DFT results

[ωB97M-V//ωB97X-D3(BJ)] gaseous Ni(MeCp)H, name: hydrido(methylcyclopentadienyl)nickel: Ni 3d AO contribution to the excess-electron MO (optimized anion) = 73 %, C 2p AO contribution to the excess-electron MO (optimized anion) = 12 %, Ni 4s AO contribution to the excess-electron MO (optimized anion) = 11 %, RMS orbital radius of the additional electron in the relaxed negative ion = 1.4 angstrom
[ωB97M-V//ωB97X-D3(BJ)] gaseous NiCl2(NMe3), name: dichloro(trimethylamine)nickel: Ni 3d AO contribution to the excess-electron MO (optimized anion) = 91 %, Cl 3p AO contribution to the excess-electron MO (optimized anion) = 8 %, RMS orbital radius of the additional electron in the relaxed negative ion = 1.1 angstrom
[ωB97M-V//ωB97X-D3(BJ)] gaseous Ni(NH2)2, name: diamidonickel (remark: a structure keeps a stray imaginary mode): Ni 3d AO contribution to the excess-electron MO (optimized anion) = 76 %, Ni 4s AO contribution to the excess-electron MO (optimized anion) = 21 %, RMS orbital radius of the additional electron in the relaxed negative ion = 1.2 angstrom